Calculated properties

r²SCAN+rVV10 run on GeS2 (amorphous), reaction Ge-S + H2S → Ge-SH + H-S of one molecule with one Ge-S bond, pre-reaction complex, site: 2.42 Å Ge–S bond selected for low product energy, Ge coordinated by 2 S, leaving S by 2 Ge, angle to the bond 89° (remark: a learned potential made the glass) finished: distance from the attacked Ge to the leaving S = 2.41 Å, distance from the attacked Ge to the molecule's S = 2.51 Å, distance from the molecule's S to the transferred H = 1.35 Å, distance from the leaving S to the transferred H = 2.48 Å